At the PBE+U level, TmFeO3 (space group No. 62) (remark: 4f moments left out) shows a spin magnetic moment of Fe of 3.83 Bohr magnetons.